Computed values

Formula  Symmetry  Case  Theory  Remark  Result
clean hexagonal La2O3(0001)  -  O atom (in CHO2; bonded to C, and to 2 La of the surface) of reacted HCOOH (split into CHO2 (on La) and H (on O)), θ = 0.83 nm⁻²  r2SCAN on r2SCAN+rVV10 geometries  other products may be lower  Bader atomic charge q(O) in the electronic ground state -1.29 e
amorphous SiO2 surface carrying 4.1 × 10¹⁴ OH/cm²  -  band of the antisymmetric C-H stretch of CH3 bonded to C (2 modes per cell) at the reacting site after the step (O)2Hf(NEtMe)2* + H2O → (O)2Hf(NEtMe)(OH)* + HNEtMe (earlier: Hf(NEtMe)4 binds at O-H and loses NEtMe as HNEtMe, then the grafted group loses NEtMe as HNEtMe to another O-H), slab model with a cell area of 1.5 nm²  r2SCAN+rVV10  such values missed their lab check in r2SCAN+rVV10; one small patch, and a learned potential made the glass; the product may have lower forms  lowest harmonic frequency in the band 3097 cm⁻¹; max. harmonic freq. in the band 3107 cm⁻¹
monoclinic hafnium oxide  P21/c  complex formed by Sc replacing Hf and an O vacancy, charge +2, spin 1/2, on the O site with 3 Hf at a mean 2.08 Å, about C1 symmetry, nucleus: O with 2 Hf at 2.04 to 2.16 Å and 1 Sc at 2.10 Å, 2.53 Å from the atom with the most spin  r2SCAN on HSE06 geometries  in a test radical the isotropic part was over 25% off the all-electron value  a_iso(¹⁷O) -27.6 MHz; ¹⁷O dipolar hyperfine coupling T (A∥ = a_iso + 2T) -22.8 MHz
HZO  Pc  complex formed by Al replacing Zr and La replacing Zr, ordered alloy, lowest-energy configuration for each charge state  r2SCAN  not checked against measurements  relaxation volume ΔV_rel of the -2 charge state, Fermi energy at the valence band edge 9.0 Å³; relaxation volume for q = -2, EF at the CBM 4.8 Å³; linear strain dependence of the formation energy under in-plane biaxial tension on (001), defect charge -2, Fermi level pinned at the valence band edge -132 meV/%; first derivative of the defect formation energy with respect to tensile strain, [100] uniaxial stress, q = -2, Fermi level pinned at the top of the valence band 6 meV/%
θ-alumina  C2/m  complex formed by N replacing O and an interstitial H atom, most stable geometry for each charge state  HSE06  the pair may not be bound; not checked against measurements  lowest eigenvalue of the elastic dipole tensor in charge state -2, with the Fermi level at the VBM (positive for lattice expansion) 9.3 eV; intermediate principal value of the elastic dipole tensor (positive = expansive) for charge state -2, Fermi level at the VBM 10.5 eV; P1 in the -2 charge state for EF = Ev (elastic dipole principal values ordered P1 ≥ P2 ≥ P3, positive for dilatation of the crystal) 18.2 eV
cubic tantalum  Im-3m  O interstitial at the 1/2⟨111⟩ 71° mixed dislocation, dislocation with b = 1/2⟨111⟩ lying along ⟨111⟩ in the (110) slip plane, defect–image distance 8.5 Å along the line  PBEsol  the same calculation in r2SCAN missed its lab check  segregation energy to the dislocation, sign chosen so that positive means attraction 0.27 eV
monoclinic IGZO  P2/m  complex formed by N replacing O and Si replacing Ga, ordered cation arrangement, O site bonded to 2 Ga and 2 Zn at 2.03 Å on average, net magnetization 1 μB (q = +1), 0 μB (q = 0)  HISS  -  mass-weighted displacement ΔQ between charge states +1 and 0 3.90 amu^½ Å; ΔR_max between charge states +1 and 0 0.32 angstrom
homogeneous gas reaction SiH(CH3)3 + SiF2 → CH3SiH(CH3)SiF2CH3 (bond insertion)  -  -  r2SCAN-D4//ωB97X-D3(BJ)  the same calculation in ωB97M-V missed its lab check on activation energies  enthalpic barrier at 298 K from infinitely separated reactants along the singlet reaction path 98.1 kJ/mol
beta-gallium oxide  C2/m  complex formed by Ca replacing Ga and Li replacing Ga, charge -2, spin 1/2, on the Ga site with 4 O at a mean 1.84 Å and the Ga site with 6 O at a mean 2.00 Å, about C1 symmetry, nucleus: O with 2 Ga at 1.78 to 1.84 Å and 1 Li at 1.84 Å, 2.66 Å from the atom with the most spin  HSE06  -  ¹⁷O principal hyperfine coupling constant (smallest in magnitude) -2.53 MHz; intermediate-magnitude principal value of the ¹⁷O hyperfine tensor -2.60 MHz; oxygen-17 hyperfine interaction tensor eigenvalue farthest from zero -29.3 MHz; core correction A1c to the ¹⁷O Fermi-contact hyperfine coupling 7.27 MHz
magnesium oxide  -  complex formed by Ga replacing Mg and Na replacing Mg, charge -1, spin 1/2, about C2v symmetry, nucleus: Na with 6 O at 2.21 to 2.23 Å, part of the defect, 2.89 Å from the atom with the most spin  HSE06  this charge is never the stable one; the isotropic part lacks core polarization  A(²³Na) principal component of smallest magnitude 2.12 MHz; principal ²³Na hyperfine coupling constant (intermediate in magnitude) 2.30 MHz; A(²³Na) principal component of largest magnitude 3.43 MHz
vacancy-compensated Na-doped Hf0.5Zr0.5O2 (monoclinic, P21/c) with 6.25% Na on cation sites and 4.69% vacancies on O sites  -  stress-free, Hf15Zr15Na2O61 SQS supercell, one configuration  r2SCAN+rVV10  -  average Bader charge per Na atom 0.87 e; average Bader charge per Hf atom 2.71 e; average Bader charge per Zr atom 2.67 e; average Bader charge per O atom -1.35 e
hexagonal niobium diboride  P6/mmm  Ti diffusion by exchange with a vacancy, substitutional on the Nb site, paired with V_Nb  r2SCAN  this method missed its lab check; the ideal crystal is unstable in this method  Ea for diffusion at constant cv 6.07 eV
solid Re(C6H5O)(CO)3 (C6H5O has SMILES [O-]C=C1C=CC=C1)  -  molecular crystal, space group P21/c, 4 formula units per primitive cell  PBE0-D4//rev-vdW-DF2  the same calculation in rev-vdW-DF2 missed its lab check on differences between like compounds  magnitude of the static lattice energy (vibrations neglected) 103.9 kJ/mol; ΔH_subl at T = 298 K 97.9 kJ/mol; D4 term of the sublimation energy excluding zero-point and thermal effects 89.1 kJ/mol
gallium nitride  -  Pt replacing Ga, charge +1, spin 1, about Cs symmetry, nucleus: Ga with 4 N at 1.94 to 1.95 Å, 3.28 Å from the atom with the most spin, mean of 2 alike  HSE06  the ground state is unsure; rough, as it's sensitive to the k-mesh; the isotropic part lacks core polarization  principal value of A(⁶⁹Ga) closest to zero -8.43 MHz; intermediate-magnitude principal value of the ⁶⁹Ga hyperfine tensor -10.9 MHz; largest-magnitude principal value of the ⁶⁹Ga hyperfine tensor -12.9 MHz
LiF surface with (100) orientation  -  ligand transfer F* + BCl3 → Cl* + BFCl2, which hands Cl to a top Li atom (originally bonded to 5 F), in-plane supercell area: 1.18 nm2  HSE06-D3(BJ)//r2SCAN+rVV10  not checked against measurements  E_ads before reaction (negative = bound) -1.02 eV; reaction energy at infinite separation of both reactants and products -0.44 eV; ΔE from separated reactants to adsorbed products, prior to desorption -0.82 eV; desorption energy (E_des) of the gas-phase product 0.37 eV
cubic AlSc  Pm-3m  K in solid solution, chemical-potential range limited by precipitation of the pure elements or by vacancies forming spontaneously, without other compounds as competing phases  PBEsol on r2SCAN geometries  the same calculation in r2SCAN missed its lab check; may not be converged with the cell's size; this route is in doubt  activation energy for Sc-vacancy-mediated diffusion at equilibrium under Sc-rich conditions, referenced to the most stable site 3.04 eV; equilibrium activation energy for diffusion by the Sc vacancy mechanism, relative to its most stable site (Al-rich limit) 2.11 eV